Computed values

- Li₃Ga(BO₃)₂ [P1̄, #2]: DFT-r2SCAN root mean square displacement (RMSD) of B along the crystallographic a axis at 298 K 0.074 Å, √⟨u_b²⟩ of B at 298 K 0.089 Å, u_rms,∥c(B, 298 K) 0.085 Å, root mean square displacement (RMSD) of O along the crystallographic a axis at 298 K 0.082 Å, √⟨u_b²⟩ of O at 298 K 0.107 Å, u_rms,∥c(O, 298 K) 0.101 Å
- SrCaSn [Pnma, #62]: DFT-r2SCAN static dielectric constant 23.0
- BaBiVO₅ [P1̄, #2], holes in the valence band: r²SCAN+SOC Seebeck coefficient α for a doping density of 1e+18/cm³ at 600 K 716 μV K⁻¹, Seebeck coefficient α for a doping density of 1e+19/cm³ at 600 K 518 μV K⁻¹, Seebeck coefficient α for a doping density of 1e+20/cm³ at 600 K 321 μV K⁻¹, Seebeck coefficient α for a doping density of 1e+21/cm³ at 600 K 133 μV K⁻¹
- Sr2MgGe2O7 [P-421m]: DFT-r2SCAN (remark: signs depend on the cell's orientation) linear electrooptic coefficient r41 (ionic term) 0.41 pm/V, linear electrooptic coefficient r63 (ionic term) -0.07 pm/V